DFT results

Within rVV10, ZrSn2Te6 in C2/m is found to have an average Te-site bond length (3 nearest neighbors) of 3.048 Å.